Simulation summary

Crystal	Space group	Functional	Remark	Result
Ba2La4Sb3O2	I4/mmm	MACE-MPA-0 (machine-learned potential)	-	Voigt–Reuss–Hill shear modulus 22.92 GPa; isotropic Young's modulus in the Voigt–Reuss–Hill (VRH) scheme 58.38 GPa; second-order elastic constant C11 74.58 GPa; second-order elastic constant C12 39.99 GPa; second-order elastic constant C13 21.28 GPa; second-order elastic constant C33 74.44 GPa
LiNbO3-type MgTiO3	R3c	SevenNet-0 (machine-learned potential)	-	Voigt–Reuss–Hill shear modulus 64.36 GPa; isotropic Young's modulus in the Voigt–Reuss–Hill (VRH) scheme 169.1 GPa; second-order elastic constant C11 270.8 GPa; second-order elastic constant C12 119.2 GPa; second-order elastic constant C13 88.92 GPa; second-order elastic constant C33 234.8 GPa
Ti6Mo2Al3Co	Cmmm	EAM (force field)	-	Voigt–Reuss–Hill shear modulus 30.33 GPa; isotropic Young's modulus in the Voigt–Reuss–Hill (VRH) scheme 82.65 GPa; maximum zone-centre phonon frequency ω_max of the modelled cell 285.6 1/cm; formation energy referenced to the Cmmm phases of Ti3MoAl2 and Ti3MoCo2 1.219 meV/atom; νH 0.363; vL (polycrystal) 5.268 km/s
Li6Be3SiGe2	Imm2	DFT (PBEsol)	-	Voigt–Reuss–Hill shear modulus 58.83 GPa; isotropic Young's modulus in the Voigt–Reuss–Hill (VRH) scheme 134.7 GPa; maximum zone-centre phonon frequency ω_max of the modelled cell 504.0 1/cm; formation energy referenced to the F-43m phases of Li2BeSi and Li2BeGe 0.012 meV/atom; νH 0.145; vL (polycrystal) 7.157 km/s
Ti3Zn2N	P4132	PET-MAD-S 1.6 (machine-learned potential)	-	Voigt–Reuss–Hill shear modulus 100.7 GPa; isotropic Young's modulus in the Voigt–Reuss–Hill (VRH) scheme 248.4 GPa; second-order elastic constant C11 282.1 GPa; second-order elastic constant C12 92.24 GPa; second-order elastic constant C44 104.7 GPa; νH 0.234
Ta4Re2MoIr	Pmmm	PET-OMAD-S (machine-learned potential)	-	Voigt–Reuss–Hill shear modulus 109.1 GPa; isotropic Young's modulus in the Voigt–Reuss–Hill (VRH) scheme 287.4 GPa; maximum zone-centre phonon frequency ω_max of the modelled cell 247.2 1/cm; νH 0.318; vL (polycrystal) 4.770 km/s; polycrystalline transverse sound velocity 2.465 km/s
Ta4Ti3C7	R3m	PET-MAD-S 1.6 (machine-learned potential)	-	Voigt–Reuss–Hill shear modulus 162.0 GPa; isotropic Young's modulus in the Voigt–Reuss–Hill (VRH) scheme 398.0 GPa; second-order elastic constant C11 446.6 GPa; second-order elastic constant C12 121.5 GPa; second-order elastic constant C13 163.9 GPa; second-order elastic constant C33 407.8 GPa
Au4Li2Pd	Immm	PET-MAD-S 1.6 (machine-learned potential)	-	Voigt–Reuss–Hill shear modulus 25.67 GPa; isotropic Young's modulus in the Voigt–Reuss–Hill (VRH) scheme 70.85 GPa; maximum zone-centre phonon frequency ω_max of the modelled cell 331.2 1/cm; formation energy referenced to the Immm phases of Au4Li3 and Au4Pd3 -17.81 meV/atom; νH 0.380; vL (polycrystal) 3.141 km/s
Cm3CdO4	Pm-3m	DFT (PBEsol)	not the ground state	Voigt–Reuss–Hill shear modulus 47.65 GPa; isotropic Young's modulus in the Voigt–Reuss–Hill (VRH) scheme 127.5 GPa; maximum zone-centre phonon frequency ω_max of the modelled cell 333.9 1/cm; maximum atom-resolved spin moment 6.195 Bohr magnetons; mixing energy relative to CmO and CdO in the Fm-3m structure 38.54 meV/atom; νH 0.338
CrMnIrSi	F-43m	SevenNet-0 (machine-learned potential)	-	Voigt–Reuss–Hill shear modulus 52.63 GPa; isotropic Young's modulus in the Voigt–Reuss–Hill (VRH) scheme 147.4 GPa; second-order elastic constant C11 298.3 GPa; second-order elastic constant C12 220.2 GPa; second-order elastic constant C44 64.25 GPa; νH 0.400
Cd3HgMg2O6	P1	MACE-MPA-0 (machine-learned potential)	-	Voigt–Reuss–Hill shear modulus 25.73 GPa; isotropic Young's modulus in the Voigt–Reuss–Hill (VRH) scheme 70.87 GPa; maximum zone-centre phonon frequency ω_max of the modelled cell 495.6 1/cm; formation energy referenced to the Cmc21 phases of Hg2MgO3 and Cd2MgO3 1.913 meV/atom; νH 0.377; vL (polycrystal) 4.621 km/s
HfZr2Rh2NiAl3	Amm2	MACE-MPA-0 (machine-learned potential)	-	Voigt–Reuss–Hill shear modulus 42.96 GPa; isotropic Young's modulus in the Voigt–Reuss–Hill (VRH) scheme 117.5 GPa; νH 0.367; vL (polycrystal) 5.120 km/s; polycrystalline transverse sound velocity 2.344 km/s; ΘD (elastic) 307.9 K
MnPt5	C2/m	PET-OMat-S (machine-learned potential)	not the ground state	Voigt–Reuss–Hill shear modulus 56.47 GPa; isotropic Young's modulus in the Voigt–Reuss–Hill (VRH) scheme 152.7 GPa; νH 0.352; vL (polycrystal) 3.643 km/s; polycrystalline transverse sound velocity 1.740 km/s; ΘD (elastic) 234.7 K
ZrTi5NbBi	Amm2	PET-OMat-S (machine-learned potential)	-	Voigt–Reuss–Hill shear modulus 32.29 GPa; isotropic Young's modulus in the Voigt–Reuss–Hill (VRH) scheme 87.61 GPa; maximum zone-centre phonon frequency ω_max of the modelled cell 245.2 1/cm; νH 0.356; vL (polycrystal) 4.572 km/s; polycrystalline transverse sound velocity 2.160 km/s
Ti2CAs	P63/mmc	PET-MAD-S 1.6 (machine-learned potential)	-	Voigt–Reuss–Hill shear modulus 125.8 GPa; isotropic Young's modulus in the Voigt–Reuss–Hill (VRH) scheme 298.0 GPa; second-order elastic constant C11 285.2 GPa; second-order elastic constant C12 75.63 GPa; second-order elastic constant C13 94.05 GPa; second-order elastic constant C33 325.4 GPa
Cd2GaNO2	Cmc21	SevenNet-l3i5 (machine-learned potential)	-	Voigt–Reuss–Hill shear modulus 35.17 GPa; isotropic Young's modulus in the Voigt–Reuss–Hill (VRH) scheme 95.88 GPa; maximum zone-centre phonon frequency ω_max of the modelled cell 670.0 1/cm; νH 0.363; vL (polycrystal) 5.098 km/s; polycrystalline transverse sound velocity 2.365 km/s